Computed values

| crystal | symmetry | case | method | remark | result |
|---|---|---|---|---|---|
| Cd3Zn2STe4 | Cm | at 3 GPa | DD-RSH-CAM | - | calculated smallest direct gap 1.952 eV |
| HfSnPtTe6 | Cm | - | MACE-MPA-0 (machine-learned potential) | - | G_VRH 7.30 GPa; VRH-averaged elastic modulus E 18.64 GPa; Poisson's ratio (Voigt–Reuss–Hill average) 0.276; speed of sound (longitudinal, polycrystalline) 1.782 km s⁻¹; transverse acoustic velocity vT in polycrystalline form 0.991 km s⁻¹; Debye temperature ΘD from the average sound velocity 104.3 K |
| Na2MnSnTe4 | P-4, tetragonal | - | r2SCAN meta-GGA | doubtful: it relaxed to a cell whose proportions differ from the given one's by over 8% | volume 37 A^3/atom |
| GdAgOSe | P4/nmm, tetragonal | - | DFT (PBEsol) | - | density 8.360 g/cm3; average nearest-neighbor distance ⟨dNN⟩ 2.507 Å; unit-cell parameter a 3.947 Å; lattice parameter c 9.181 Å; mean Gd-site bond distance (CN = 4) 2.273 Å |
| Sn4Se5S3 | Pm, monoclinic | - | rev-vdW-DF2 | doubtful | conduction-band effective mass 0.50 m0 |
| Cd2TeSO8 | P-4m2 | - | DD-PBE0 | - | calculated smallest direct gap 6.733 eV |
| Sr3MoO6 | P2_1/c, monoclinic | under an applied pressure of 8 GPa | HSE06 hybrid DFT | - | calculated smallest direct gap 3.997 eV |
| CoAuCu4Sn6 | P-3m1, trigonal | under an applied pressure of 5 GPa | DFT (PBEsol) | - | electronic density of states near the Fermi level (within about 0.4 eV) 0.400 states/eV per atom |
| TiSnS2Se2 | C2/m, monoclinic | biaxially strained by +1.6% in the (100) plane | r2SCAN meta-GGA | - | calculated electronic band gap 0.0 eV |
| MgAg2SiTe4 | I-42m, tetragonal | - | HSE06 hybrid DFT | - | conduction-band effective mass 0.16 m0 |
| Ti3MoCu2 | P-3m1, trigonal | using the Ti3MoAl2 cell parameters | MS-PBEl | - | electronic density of states near the Fermi level (within about 0.2 eV) 1.183 states/eV per atom |
| Ge2Si5C | P3m1, trigonal | - | r2SCAN meta-GGA | - | electronic density of states near the Fermi level (within about 0.2 eV) 0.090 states/eV per atom |